Relaxed structures from a DFT study of Ca on Ga's site at the threading mixed (a+c) dislocation in GaN (P63mc)

They can include metastable forms and reference structures, such as a clean host or a free molecule. Learned potentials proposed many of the starting structures, and made any amorphous part.

The defect in the dipole's cell (CaGa335N336, charge -1), relaxed in r2SCAN:
672
Lattice="19.2073 -19.3712 2.4399 18.9034 19.3712 -3.2153 0 0 10.3674" pbc="T T T"
N 16.973 11.993 -1.852
N 21.715 9.215 -1.77
N 23.346 11.994 -1.785
N 20.183 11.983 -1.744
N 15.515 14.844 -1.732
Ga 13.684 10.171 -1.558
N 18.758 14.768 -1.623
N 21.942 14.761 -1.619
Ga 28.042 7.448 -1.506
Ga 26.453 10.161 -1.368
N 20.647 17.537 -1.41
N 17.474 17.574 -1.411
Ga 16.898 10.12 -1.268
Ga 15.351 12.945 -1.296
Ga 24.913 7.424 -1.2
Ga 23.303 10.157 -1.174
Ga 24.945 12.914 -1.177
Ga 26.619 4.716 -1.129
Ga 18.548 7.351 -1.139
Ga 21.757 7.388 -1.083
Ga 20.119 10.132 -1.14
Ga 18.584 12.897 -1.108
Ga 21.784 12.905 -1.076
Ga 17.169 15.698 -0.965
Ga 20.332 4.614 -0.915
Ga 23.507 4.648 -0.941
Ga 20.38 15.672 -0.915
Ga 28.592 2.085 -0.801
Ga 25.453 1.914 -0.704
Ga 19.096 18.452 -0.69
Ga 35.365 1.004 -0.602
Ga 32.209 1.266 -0.608
Ga 19.136 1.825 -0.629
Ga 22.296 1.866 -0.641
Ga 30.323 -0.517 -0.503
Ga 27.365 -0.813 -0.365
N 32.566 4.785 -0.367
Ga 24.215 -0.89 -0.342
N 7.082 4.637 -0.279
Ga 12.851 0.538 -0.128
Ga 34.17 3.79 -0.107
N 10.358 4.572 -0.111
N 8.859 7.385 -0.068
Ga 9.887 0.841 0.034
Ga 6.741 0.912 0.046
Ga 3.581 0.921 0.063
N 10.519 10.185 0.082
N 12.121 7.316 0.219
N 31.427 -4.348 0.268
Ga 16.788 -3.798 0.313
Ga 29.537 -3.602 0.298
Ga 5.449 3.695 0.268
Ga 8.659 3.665 0.333
N 29.555 4.796 0.269
N 13.727 4.403 0.411
N 27.981 7.469 0.434
N 13.731 10.165 0.417
Ga 7.209 6.467 0.452
Ga 11.931 3.577 0.56
Ga 10.429 6.414 0.639
N 15.333 7.28 0.592
N 26.409 10.183 0.576
Ga 31.319 -6.256 0.716
N 12.204 -4.773 0.727
Ga 31.188 4.068 0.72
N 24.892 7.418 0.745
N 16.924 10.124 0.699
N 15.391 12.967 0.675
Ga 15.396 -6.587 0.833
N 26.592 4.69 0.812
N 18.566 7.331 0.825
N 20.12 10.135 0.817
N 23.282 10.167 0.776
N 24.901 12.945 0.771
N 10.645 -7.438 0.887
N 17.124 4.504 0.925
Ga 29.607 6.6 0.886
N 21.759 7.376 0.87
Ga 12.083 9.206 0.861
N 18.585 12.916 0.852
N 21.76 12.928 0.877
N 20.357 4.583 1.045
N 23.517 4.625 1.009
Ga 13.675 6.292 1.02
N 17.16 15.731 0.995
N 20.347 15.707 1.039
Ga 13.844 -9.27 1.075
N 33.5 -1.662 1.051
Ga 28.02 9.271 1.063
Ga 13.704 12.042 1.074
N 7.555 -7.389 1.24
Ga 13.845 -4.061 1.186
Ga 33.059 -3.568 1.249
N 28.641 2.006 1.15
Ga 15.279 9.175 1.192
Ga 12.277 -6.585 1.337
N 9.231 -4.668 1.271
N 32.232 1.341 1.331
N 16.005 1.639 1.347
N 19.16 1.782 1.329
N 22.321 1.836 1.316
N 25.48 1.88 1.253
Ga 26.502 6.531 1.313
Ga 24.881 9.248 1.344
N 19.056 18.496 1.265
N 30.295 -0.54 1.428
N 35.365 1.033 1.355
Ga 28.193 3.833 1.404
Ga 16.951 6.401 1.404
Ga 18.511 9.201 1.41
Ga 16.938 11.984 1.369
Ga 23.347 11.99 1.449
Ga 15.461 14.808 1.418
Ga 10.693 -9.241 1.502
N 6.171 -4.609 1.504
Ga 20.188 6.452 1.549
Ga 23.37 6.48 1.519
Ga 21.719 9.225 1.46
Ga 20.165 11.976 1.482
N 11.204 -1.988 1.565
N 21.067 -0.963 1.65
N 24.224 -0.922 1.611
N 27.349 -0.843 1.584
Ga 15.592 3.515 1.578
Ga 18.724 14.746 1.582
Ga 21.919 14.746 1.607
N 8.065 -1.852 1.689
N 14.76 -1.367 1.701
N 17.894 -1.056 1.717
Ga 18.804 3.654 1.739
Ga 25.131 3.736 1.675
Ga 9.168 -6.506 1.784
N 4.908 -1.832 1.771
Ga 35.15 -0.86 1.774
N 12.831 0.567 1.802
Ga 21.992 3.699 1.763
N 34.143 3.868 1.827
Ga 17.438 17.537 1.81
Ga 20.615 17.514 1.814
Ga 10.835 -3.825 1.852
N 23.006 -3.711 1.923
N 26.194 -3.675 1.937
Ga 32.114 -0.595 1.894
N 19.858 -3.749 2.01
N 3.602 0.942 2.018
N 6.763 0.938 2
N 9.9 0.88 1.985
Ga 23.959 0.951 2.031
Ga 27.139 1.036 1.968
Ga 30.344 1.439 2.018
N 23.075 -14.725 2.128
N 24.805 -6.466 2.149
Ga 7.775 -3.71 2.14
Ga 17.663 0.832 2.098
Ga 20.797 0.911 2.068
Ga 33.846 2.013 2.138
N 19.909 -14.714 2.2
N 24.826 -11.973 2.249
N 21.613 -6.489 2.177
N 16.763 -3.882 2.25
N 29.421 -3.55 2.191
Ga 14.653 0.578 2.246
N 5.47 3.716 2.225
N 21.631 -11.98 2.271
N 23.263 -9.229 2.252
N 26.479 -9.209 2.305
N 28.046 -6.421 2.282
Ga 4.644 -3.692 2.266
Ga 25.862 -1.794 2.345
Ga 29.013 -1.661 2.328
N 8.687 3.696 2.296
N 16.788 -14.651 2.395
N 18.475 -11.967 2.437
N 20.089 -9.248 2.356
N 18.467 -6.539 2.368
Ga 19.545 -1.883 2.43
Ga 22.703 -1.84 2.365
Ga 12.879 -1.399 2.405
Ga 9.71 -1.004 2.388
N 7.225 6.478 2.411
Ga 19.625 -18.444 2.543
Ga 16.387 -2.035 2.529
Ga 3.359 -0.923 2.503
Ga 6.529 -0.931 2.459
N 11.961 3.594 2.516
N 31.069 3.771 2.536
N 16.934 -9.256 2.62
Ga 24.639 -4.588 2.636
N 10.463 6.426 2.605
Ga 21.483 -15.681 2.733
N 31.354 -6.345 2.702
Ga 21.476 -4.624 2.675
Ga 27.859 -4.517 2.744
Ga 11.565 1.701 2.715
Ga 2.051 1.847 2.745
Ga 5.218 1.849 2.719
Ga 8.389 1.817 2.729
N 15.334 -11.935 2.759
Ga 23.231 -7.373 2.83
N 15.337 -6.56 2.772
N 29.545 6.542 2.824
N 12.118 9.193 2.835
Ga 18.347 -15.664 2.851
Ga 20.065 -12.915 2.947
Ga 23.224 -12.908 2.854
Ga 21.695 -10.153 2.935
Ga 24.871 -10.128 2.903
Ga 20.084 -7.411 2.945
Ga 26.437 -7.334 2.878
Ga 18.38 -4.684 2.852
Ga 7.099 4.61 2.943
Ga 32.673 4.688 2.879
Ga 28.081 -10.119 3.024
N 13.785 -9.24 3.014
N 13.725 -3.779 3.004
N 13.738 6.296 2.998
N 27.971 9.243 3.004
N 13.741 12.064 3.034
Ga 18.551 -10.162 3.12
Ga 29.675 -7.289 3.116
Ga 10.362 4.532 3.101
Ga 8.843 7.37 3.15
Ga 16.939 -12.882 3.185
N 12.203 -11.894 3.205
Ga 16.965 -7.441 3.234
N 15.315 9.169 3.162
N 12.214 -6.528 3.276
Ga 15.315 -4.722 3.328
N 33.116 -3.548 3.256
N 28.095 3.747 3.342
N 26.447 6.49 3.257
N 24.855 9.232 3.291
Ga 10.469 10.173 3.3
N 16.969 11.999 3.337
N 10.637 -9.207 3.443
Ga 31.372 -4.498 3.408
N 16.981 6.379 3.369
Ga 12.081 7.302 3.429
N 18.53 9.195 3.371
N 21.716 9.214 3.413
N 20.186 11.981 3.439
N 23.348 11.993 3.399
N 15.593 14.849 3.405
Ga 15.412 -10.144 3.452
N 15.539 3.52 3.519
Ga 29.699 4.744 3.512
N 20.18 6.428 3.506
N 23.337 6.45 3.469
N 18.794 14.762 3.544
Ga 13.829 -12.804 3.603
N 25.063 3.687 3.621
Ga 13.764 4.423 3.646
Ga 13.682 10.173 3.637
N 21.955 14.759 3.561
Ga 13.839 -7.446 3.673
N 9.108 -6.464 3.727
N 35.112 -0.82 3.725
N 18.764 3.622 3.698
N 21.941 3.658 3.717
Ga 28.042 7.447 3.677
N 10.738 -3.74 3.787
N 32.079 -0.578 3.834
Ga 15.299 7.295 3.804
Ga 26.453 10.16 3.815
N 20.655 17.539 3.771
N 17.486 17.586 3.777
Ga 12.265 -10.109 3.873
N 27.066 0.99 3.927
Ga 16.896 10.121 3.917
Ga 15.345 12.951 3.896
Ga 12.352 -4.729 3.974
N 17.613 0.79 4.047
N 20.74 0.863 4.021
N 23.89 0.901 3.986
N 30.284 1.35 3.958
Ga 18.547 7.352 4.045
Ga 24.913 7.423 3.983
Ga 20.12 10.131 4.043
Ga 23.304 10.156 4.01
Ga 24.947 12.913 4.006
Ga 10.71 -7.419 4.131
N 7.709 -3.66 4.086
N 33.839 2.09 4.086
Ga 17.082 4.558 4.138
Ga 26.617 4.716 4.053
Ga 21.757 7.388 4.1
Ga 18.59 12.894 4.076
Ga 21.787 12.904 4.107
N 4.594 -3.652 4.216
Ga 33.451 -1.759 4.231
N 14.614 0.549 4.179
Ga 23.505 4.649 4.241
Ga 17.272 15.705 4.239
N 22.639 -1.891 4.318
N 25.796 -1.846 4.299
N 28.929 -1.725 4.273
N 12.824 -1.327 4.34
N 9.651 -0.952 4.348
Ga 20.331 4.615 4.268
Ga 20.406 15.673 4.269
N 19.488 -1.938 4.384
N 6.472 -0.884 4.414
Ga 28.584 2.084 4.381
N 19.64 -18.419 4.499
Ga 7.581 -7.389 4.481
Ga 9.26 -4.693 4.515
N 16.381 -2.115 4.479
N 3.31 -0.881 4.457
Ga 22.29 1.868 4.543
Ga 25.444 1.919 4.476
Ga 19.116 18.462 4.496
N 21.41 -4.669 4.625
N 24.58 -4.629 4.592
Ga 35.336 0.974 4.563
Ga 32.197 1.253 4.572
Ga 15.982 1.717 4.569
Ga 19.133 1.826 4.554
N 21.496 -15.661 4.686
Ga 6.163 -4.625 4.739
N 27.782 -4.584 4.684
Ga 30.3 -0.526 4.689
N 11.501 1.782 4.672
N 2.005 1.889 4.699
N 5.174 1.889 4.673
N 8.35 1.864 4.685
N 18.347 -15.639 4.799
N 23.228 -12.896 4.808
N 23.197 -7.395 4.784
N 26.416 -7.362 4.84
N 18.296 -4.744 4.796
Ga 11.152 -2.074 4.798
Ga 24.195 -0.888 4.841
Ga 27.319 -0.795 4.815
N 32.568 4.784 4.816
N 20.054 -12.902 4.896
N 21.674 -10.155 4.885
N 24.867 -10.133 4.86
N 20.032 -7.434 4.892
Ga 8.033 -1.884 4.915
Ga 14.731 -1.284 4.939
Ga 17.873 -0.994 4.939
Ga 21.042 -0.925 4.877
N 7.079 4.633 4.905
N 28.09 -10.137 4.989
Ga 4.878 -1.854 4.998
N 16.909 -12.861 5.127
N 18.512 -10.164 5.064
N 29.665 -7.344 5.079
Ga 12.85 0.538 5.056
Ga 34.167 3.781 5.075
N 10.356 4.57 5.072
N 8.852 7.376 5.116
N 16.894 -7.472 5.177
Ga 19.843 -3.71 5.243
Ga 22.975 -3.679 5.152
Ga 26.146 -3.641 5.173
Ga 9.886 0.841 5.217
Ga 3.575 0.919 5.245
Ga 6.738 0.912 5.229
Ga 18.1 -17.504 5.259
N 15.194 -4.814 5.265
N 31.062 -4.488 5.269
Ga 29.328 -3.549 5.296
N 10.497 10.155 5.271
Ga 19.956 -14.755 5.435
Ga 23.107 -14.753 5.357
N 15.356 -10.16 5.392
Ga 21.611 -6.464 5.409
Ga 24.783 -6.436 5.374
N 12.121 7.31 5.402
N 13.765 -12.839 5.542
Ga 21.659 -11.992 5.504
Ga 24.835 -11.982 5.475
Ga 23.268 -9.219 5.482
Ga 26.464 -9.2 5.528
Ga 27.998 -6.387 5.507
Ga 16.783 -3.799 5.497
Ga 5.446 3.693 5.452
Ga 8.657 3.663 5.517
N 29.555 4.8 5.45
Ga 16.858 -14.708 5.635
Ga 20.115 -9.24 5.593
N 13.764 -7.481 5.612
Ga 18.488 -6.511 5.609
N 13.728 4.4 5.595
Ga 7.205 6.462 5.637
N 27.981 7.471 5.617
N 13.74 10.149 5.606
Ga 18.525 -11.988 5.676
Ga 11.93 3.576 5.743
N 12.203 -10.137 5.813
Ga 10.427 6.412 5.822
N 15.335 7.274 5.776
N 26.409 10.183 5.76
Ga 16.983 -9.268 5.862
Ga 31.229 -6.348 5.892
N 12.203 -4.773 5.911
Ga 31.189 4.072 5.901
N 24.891 7.42 5.929
N 16.925 10.122 5.882
N 15.386 12.981 5.861
Ga 15.401 -11.972 6
Ga 15.395 -6.588 6.017
N 26.59 4.695 5.995
N 18.566 7.331 6.008
Ga 12.083 9.203 6.039
N 20.122 10.133 6
N 23.283 10.166 5.96
N 18.591 12.916 6.035
N 24.903 12.945 5.955
N 10.645 -7.438 6.07
N 17.124 4.502 6.108
Ga 29.608 6.603 6.07
N 21.759 7.376 6.054
N 21.763 12.927 6.061
N 33.542 -1.557 6.197
N 20.356 4.583 6.228
N 23.513 4.629 6.192
Ga 13.676 6.29 6.203
Ga 28.02 9.272 6.247
Ga 13.67 12.054 6.238
N 17.233 15.732 6.192
N 20.372 15.708 6.223
Ga 13.843 -9.271 6.258
N 28.635 2.018 6.331
Ga 12.272 -11.934 6.448
N 7.556 -7.389 6.424
Ga 13.844 -4.061 6.371
N 25.468 1.894 6.433
Ga 15.279 9.17 6.374
N 19.081 18.504 6.448
Ga 12.277 -6.585 6.52
N 9.232 -4.668 6.454
N 35.379 1.075 6.524
N 32.237 1.361 6.512
N 16.003 1.639 6.531
N 19.158 1.782 6.513
N 22.316 1.838 6.499
Ga 26.502 6.535 6.497
Ga 24.881 9.249 6.528
Ga 16.935 11.983 6.547
N 30.293 -0.512 6.615
Ga 28.193 3.843 6.585
Ga 16.952 6.399 6.587
Ga 18.511 9.201 6.593
Ga 21.719 9.224 6.644
Ga 23.348 11.989 6.633
Ga 10.693 -9.242 6.686
N 6.176 -4.61 6.686
Ga 33.581 -3.362 6.689
N 11.204 -1.987 6.748
Ga 20.187 6.452 6.732
Ga 23.369 6.482 6.703
Ga 20.167 11.972 6.666
Ga 15.546 14.802 6.683
N 21.06 -0.962 6.834
N 24.207 -0.916 6.794
N 27.301 -0.793 6.757
Ga 15.591 3.515 6.761
Ga 18.765 14.739 6.786
Ga 21.934 14.743 6.795
N 8.067 -1.851 6.872
N 14.758 -1.368 6.884
N 17.89 -1.056 6.9
Ga 18.803 3.653 6.923
Ga 21.99 3.701 6.947
Ga 25.127 3.744 6.859
Ga 9.168 -6.506 6.967
Ga 10.835 -3.824 7.036
N 4.912 -1.832 6.953
Ga 35.203 -0.788 6.969
N 12.831 0.568 6.986
N 34.144 3.879 7.01
Ga 17.471 17.545 6.999
Ga 20.63 17.515 7.002
N 22.985 -3.71 7.107
N 26.136 -3.664 7.129
Ga 32.115 -0.559 7.087
N 18.052 -17.455 7.211
N 19.85 -3.749 7.194
N 29.196 -3.424 7.164
N 3.605 0.945 7.201
N 6.764 0.939 7.183
N 9.9 0.881 7.169
Ga 23.954 0.955 7.214
Ga 27.124 1.067 7.157
Ga 30.346 1.467 7.202
N 23.071 -14.727 7.312
N 24.795 -6.465 7.333
Ga 7.777 -3.709 7.324
Ga 17.661 0.832 7.282
Ga 20.795 0.912 7.253
Ga 33.851 2.027 7.325
N 19.903 -14.721 7.383
N 24.824 -11.975 7.433
N 23.26 -9.231 7.436
N 21.609 -6.491 7.362
N 16.759 -3.883 7.434
Ga 4.652 -3.692 7.449
Ga 14.652 0.578 7.43
N 5.472 3.719 7.409
N 21.628 -11.983 7.455
N 20.087 -9.25 7.54
N 26.476 -9.207 7.49
N 28.037 -6.395 7.475
Ga 22.694 -1.839 7.55
Ga 25.847 -1.783 7.529
Ga 28.955 -1.604 7.475
N 8.687 3.698 7.479
N 16.783 -14.657 7.578
N 18.473 -11.97 7.62
N 18.465 -6.54 7.552
Ga 19.541 -1.883 7.614
Ga 12.878 -1.399 7.589
Ga 9.711 -1.003 7.572
Ga 6.532 -0.93 7.642
N 7.23 6.485 7.597
Ga 19.614 -18.449 7.724
Ga 16.385 -2.036 7.713
Ga 3.366 -0.921 7.687
N 11.96 3.596 7.7
N 31.067 3.774 7.717
N 16.934 -9.257 7.804
N 31.332 -6.478 7.826
Ga 24.614 -4.588 7.825
N 10.464 6.429 7.789
Ga 21.479 -15.684 7.916
N 15.334 -11.936 7.942
Ga 21.465 -4.625 7.86
Ga 27.835 -4.471 7.91
Ga 11.565 1.702 7.899
Ga 8.39 1.819 7.912
Ga 2.057 1.852 7.929
Ga 5.22 1.852 7.903
Ga 18.338 -15.675 8.031
Ga 23.222 -12.909 8.037
Ga 23.228 -7.376 8.013
N 15.336 -6.561 7.955
Ga 18.376 -4.685 8.036
N 29.544 6.543 8.008
N 12.122 9.194 8.015
Ga 20.062 -12.919 8.13
Ga 21.693 -10.155 8.119
Ga 24.869 -10.127 8.087
Ga 20.081 -7.413 8.129
Ga 26.437 -7.326 8.056
Ga 7.102 4.615 8.128
Ga 32.672 4.691 8.063
Ga 28.07 -10.131 8.213
N 13.786 -9.24 8.198
N 13.724 -3.78 8.188
N 13.737 6.296 8.182
N 27.971 9.244 8.188
N 13.744 12.058 8.226
Ga 18.549 -10.164 8.303
Ga 29.686 -7.312 8.297
Ca 31.174 -4.203 8.258
Ga 10.362 4.535 8.285
Ga 8.85 7.382 8.334
N 15.318 9.167 8.347
Ga 16.937 -12.887 8.369
N 12.204 -11.894 8.388
Ga 16.964 -7.442 8.418
N 26.447 6.49 8.441
N 12.214 -6.528 8.459
Ga 15.313 -4.723 8.512
N 33.393 -3.393 8.528
N 28.096 3.748 8.525
N 24.854 9.233 8.475
Ga 10.494 10.203 8.481
Ga 15.412 -10.145 8.635
N 10.637 -9.207 8.627
N 16.981 6.378 8.554
Ga 12.081 7.305 8.611
N 18.532 9.194 8.555
N 15.539 3.52 8.703
Ga 29.699 4.746 8.698
N 20.181 6.427 8.69
N 23.337 6.45 8.653
Ga 13.83 -12.805 8.786
N 25.065 3.686 8.807
Ga 13.764 4.423 8.83
Ga 13.839 -7.447 8.856
N 9.108 -6.464 8.91
N 35.179 -0.756 8.915
N 18.765 3.621 8.882
N 21.943 3.657 8.901
N 10.739 -3.74 8.971
N 32.117 -0.567 9.019
Ga 15.299 7.294 8.987
Ga 12.266 -10.109 9.057
N 27.079 0.988 9.118
N 30.298 1.363 9.144
Ga 12.352 -4.73 9.157
N 17.616 0.79 9.232
N 20.745 0.862 9.206
N 23.898 0.9 9.171
Ga 10.711 -7.419 9.315
N 7.712 -3.66 9.269
N 33.852 2.101 9.274
Ga 17.082 4.557 9.321
N 4.603 -3.651 9.4
N 28.983 -1.736 9.447
N 14.616 0.549 9.363
N 22.655 -1.89 9.504
N 25.827 -1.842 9.487
Ga 33.548 -1.68 9.466
N 12.825 -1.327 9.524
N 9.653 -0.952 9.531
N 19.495 -1.938 9.569
N 3.32 -0.879 9.64
N 6.477 -0.883 9.598
N 19.645 -18.411 9.681
Ga 7.582 -7.389 9.665
Ga 9.262 -4.694 9.699
N 16.385 -2.114 9.663
N 21.428 -4.665 9.812
N 24.628 -4.621 9.785
Ga 15.984 1.717 9.753
N 21.499 -15.657 9.869
Ga 6.169 -4.625 9.924
N 27.941 -4.545 9.906
N 11.503 1.783 9.856
N 2.013 1.893 9.883
N 5.179 1.891 9.857
N 8.352 1.865 9.869
N 18.351 -15.627 9.98
N 23.231 -12.892 9.992
N 24.874 -10.125 10.044
N 23.209 -7.389 9.968
N 26.439 -7.346 10.022
N 18.303 -4.742 9.98
Ga 11.153 -2.074 9.982
N 20.056 -12.897 10.079
N 21.678 -10.151 10.069
N 20.037 -7.431 10.075
Ga 8.036 -1.884 10.099
Ga 14.733 -1.283 10.123
Ga 17.878 -0.994 10.123
Ga 21.051 -0.926 10.061
N 18.514 -10.161 10.248
N 28.103 -10.117 10.179
Ga 4.885 -1.854 10.183
N 16.91 -12.857 10.31
N 29.727 -7.287 10.283
Ga 23 -3.678 10.336
Ga 18.113 -17.485 10.444
N 16.896 -7.471 10.36
N 15.197 -4.813 10.449
Ga 19.853 -3.71 10.427
Ga 26.215 -3.633 10.35
Ga 23.11 -14.75 10.541
Ga 19.96 -14.749 10.618
N 15.357 -10.158 10.576
Ga 21.618 -6.462 10.593
Ga 24.798 -6.432 10.559
N 13.764 -12.837 10.726
Ga 21.662 -11.988 10.688
Ga 24.838 -11.976 10.659
Ga 23.273 -9.214 10.666
Ga 26.472 -9.19 10.712
Ga 28.031 -6.386 10.685
Ga 16.86 -14.702 10.819
Ga 20.118 -9.238 10.777
N 13.764 -7.48 10.796
Ga 18.492 -6.51 10.792
Ga 18.527 -11.985 10.859
N 12.203 -10.136 10.996
Ga 16.984 -9.266 11.046
Ga 15.401 -11.971 11.184
Ga 12.272 -11.933 11.632
N 18.072 -17.436 12.398
